Simulation summary

We ran transition-state theory on RPBE with r²SCAN+rVV10's prefactor on a single Nb adatom at a close-packed step of Pt(100) (remark: the same calculation in r2SCAN+rVV10 missed its lab check on barriers; the adatom is metastable, as it's lower once it enters or rearranges the surface) and found that its rate per path of hopping on the terrace (25 °C) is 2.4e-17 s⁻¹, its rate per path of hopping on the terrace (100 °C) is 1.7e-11 s⁻¹, its rate per path of hopping on the terrace (250 °C) is 8.2e-05 s⁻¹ and its rate per path of hopping on the terrace (400 °C) is 0.42 s⁻¹.
When the band of the Hf-Cl stretch of Cl bonded to Hf (mixed with the Cu-O stretch of O bonded to three Cu and Hf; one mode per cell) at the reacting site after the step HfCl4 → HfCl3* + Cl* on bare Cu2O(111) (1.2 nm² cell) is calculated with DFT-PBEsol (remark: such values missed their lab check in r2SCAN+rVV10; another termination may be more stable; the product may have lower forms; less sure, as it couples to atoms that were held), the harmonic wavenumber is 369 cm-1.
When C at a substitutional site paired with a Fe interstitial in silicon (Si) (net spin 3 μB at charge +1 and 2 μB at charge 0, in a metastable form at charge +1) is calculated with HISS + one-dimensional multiphonon theory with HSE06 coupling (remark: the pair isn't bound at some charges; other routes probably dominate; such values missed their lab check badly, and real capture can be far faster), the direct multiphonon capture cross-section at 300 K (electron capture at charge +1) is 1e-14 cm².
When the aqueous cleavage of the Si-Si bond of SiH(OSiH3)(SiH3)-SiH3 (a cluster model of silicon's native oxide) by HF with H3O⁺ (3 further explicit waters, etchant at 1 mol/L, its parts already together, direct path with no adduct) is calculated with PBE0-D3(BJ)/SMD//B3LYP-D4 (remark: this method missed its lab check), the Gibbs energy barrier at 25 °C (largest rise from the reactants or any minimum reached first) is 129.8 kJ/mol and the log10 of the Eyring rate per bond in s⁻¹ (25 °C, 1 mol/L of preassociated etchant) is -9.9.
When an O atom (bonded to 2 Ga and 1 Zn; 2.98 Å from the defect) at an O vacancy holding one H (charge +1; as H on metal; the missing O was bonded to 2 Ga and 1 Zn; nearest metals Ga at 1.6 Å, Zn at 2.4 Å, Ga at 2.4 Å, Ga at 3.1 Å and Ga at 3.1 Å) in gallium zinc oxide (amorphous, 2 Ga per 1 Zn) is calculated with HSE06 on r²SCAN geometries (remark: such values missed their lab check; a learned potential made the glass), the quadrupole coupling C_Q of ¹⁷O is 5.18 MHz.
When an N atom (in C6H20N4Ta; bonded to 2 H and Ta; accepting an H bond from O) of the adsorbed product of the step O-Ta(NMe2)4* + NH3 → O-Ta(NH2)(NMe2)3* + HNMe2 (earlier: Ta(NMe2)5 binds at O-H and loses NMe2 as HNMe2) on α-cristobalite SiO2(101) with 4.9 single silanols per nm² (coverage 0.61 per nm²) is calculated with PBEsol ΔSCF on r²SCAN+rVV10 geometries (remark: its lab check passed, but had no case like this; the product may have lower forms), the core-level N 1s binding energy (from the vacuum level of the adsorbate-free surface, calibrated to one measured line) is 403.52 eV.
When an added Sr atom in a-Ta2O5 (charge +2, Fermi level at mid-gap, mean over cells' lowest sites) is calculated with HSE06 on r²SCAN geometries (remark: not checked against measurements; a learned potential made the glass), the solution energy (against a free Sr atom) is -7.71 eV.
When an In dangling bond (backed by two P and one O) near the interface of HfO2 on In-terminated InP(001) (1.0 Å into the InP from interface 2, the lower cation-terminated (001) face of InP against HfO2) is calculated with HISS (remark: one site in one model; the carrier is trapped on other atoms nearby; a charge may be bound only by the small cell; the same calculation in HSE06 failed its lab check on Si and SiC), the effective correlation energy U (charge 0) is -0.32 eV.
When Cd at the Ga position paired with S at the P position in gallium(III) phosphide (GaP) (charge 0, atom: Cd with 3 P at 2.48 Å and 1 S at 2.61 Å, part of the defect) is calculated with PBEsol ΔSCF on r²SCAN geometries (remark: such values missed their lab check, which had only other elements; one k-point can split like atoms by about 0.3 eV), the core-level Cd 3d binding-energy shift (relative to Cd on Ga's site at charge -1) is 0.54 eV.
We ran HSE06 on r²SCAN geometries on a Ga atom (bonded to 5 O; 3.69 Å from the defect) at an O vacancy holding one H (charge -1; as H on metal; the missing O was bonded to 2 Ga; nearest metals Ga at 1.9 Å, Ga at 2.3 Å, Zn at 2.6 Å, Ga at 2.9 Å and Zn at 3.0 Å) in amorphous In-Ga-Zn-O (In:Ga:Zn = 1:4:1) (remark: such values missed their lab check; a learned potential made the glass; metals trap two of the electrons, and in HSE06 such forms are almost never as stable as charge +1) and found that its quadrupole coupling C_Q of ⁷¹Ga is 14.6 MHz.
We ran DFT-HSE06 on a Hf atom (bonded to 6 O at 2.04 to 2.37 Å; 2.1 Å from the defect's centre; 1.5 Å into the monoclinic HfO2 from the interface) at an O vacancy (charge -2; 3.4 Å into the monoclinic HfO2 from the interface) in a stack of monoclinic HfO2(001) film on an amorphous SiO2 substrate (remark: one small model of the interface) and found that its intrinsic-atomic-orbital (IAO) charge of Hf (ground state) is 1.04 e.
We ran DFT (LDA) on Pca2₁ HfO2 with 6.25% Ba on cation sites, compensated by vacancies on 3.12% of O sites (clamped to the polar phase's (111) plane at 0% biaxial strain, in its own lowest orientation, one quasi-random Hf30Ba2O62 cell) (remark: not checked against measurements) and found that its energy relative to the polar Pca21 film is 0.0 meV per formula unit.
We ran HSE06-D3(BJ)//r²SCAN+rVV10 on the reaction Mg(dmae)* + F* + Hdmae(g) → Mg(dmae)2* + HF(g) (dmae = 2-dimethylaminoethoxide) at a top Mg atom (originally bonded to 5 F) on MgF2(110) slab (1.58 nm² cell) (remark: not checked against measurements; a state may be metastable) and found that its reaction energy of the ligand's uptake is 0.12 eV.
When an Ir interstitial in gallium(III) arsenide (GaAs) (charge +2, spin 1/2, about Cs symmetry, nucleus: Ga with 4 As at 2.44 to 2.47 Å, 4.1 Å from the atom with the most spin, mean of 2 alike) is calculated with DFT-HSE06, the net spin on the atom (in its Voronoi cell) is 0.026 electrons, the net s spin on the atom (in its PAW sphere) is 0.005 electrons, the net p spin on the atom (in its PAW sphere) is 0.016 electrons and the net d spin on the atom (in its PAW sphere) is 0.004 electrons.
When Cd at the Ga position paired with Fe at the Ga position in gallium(III) nitride (GaN) (in its lowest form at each charge) is calculated with DD-r²SCAN (remark: the spin is unsure; its two charges lie on unlike sites or axes; not checked against measurements), the transition level above valence band (+1/0) is 0.29 eV, the pressure coefficient of the transition level's height above the valence band (+1/0) is -3 meV/GPa and the pressure coefficient of the transition level's depth below the conduction band (+1/0) is 40 meV/GPa.
We ran HSE06 on r²SCAN geometries on a Zn atom (bonded to 4 O; 3.21 Å from the defect) at interstitial H (charge -1; as a hydroxyl; nearest metals Zn at 2.3 Å, Zn at 2.5 Å, Zn at 2.5 Å, Zn at 2.6 Å and Zn at 2.9 Å) in amorphous In-Ga-Zn oxide (In:Ga:Zn = 1:1:4) (remark: such values missed their lab check; a learned potential made the glass; metals trap two of the electrons, and in HSE06 such forms are almost never as stable as charge +1; includes a lasting rearrangement of the glass) and found that its quadrupole coupling C_Q of ⁶⁷Zn is 11.5 MHz.